First-principles data

At the DD-r²SCAN level, an Al(Zr)-C(O) pair in monoclinic zirconia [P2_1/c] (most stable configuration of each charge state) (remark: not checked against measurements) shows a lowest eigenvalue of the elastic dipole tensor in charge state +3, with the Fermi level at the VBM (positive for lattice expansion) of -3.4 eV, an intermediate principal value of the elastic dipole tensor (positive = expansive) for charge state +3, Fermi level at the VBM of 6.0 eV and a highest principal component of the elastic dipole tensor, P_max (charge state +3, Fermi level at the valence band maximum, positive for expansion of the host) of 10.1 eV.

According to HSE06, an Y(Ca)-V(Ca) pair in cubic calcium fluoride [Fm-3m] (most stable configuration of each charge state) (remark: the supercell may bias an open shell's anisotropy; not checked against measurements) has an algebraically smallest eigenvalue of Pij, the elastic dipole tensor, in the 0 charge state (positive if the crystal expands) of -0.1 eV, an intermediate eigenvalue of the elastic dipole tensor in charge state 0 (positive for lattice expansion) of 4.8 eV and a largest principal value of the elastic dipole tensor in charge state 0 (positive for lattice expansion) of 5.0 eV.